Simulation summary

At the HSE06 hybrid DFT level, trigonal Cd$_{4}$SeSn$_{2}$Te$_{5}$ (space group P3m1, No. 156) shows a calculated energy band gap of 0.00 eV.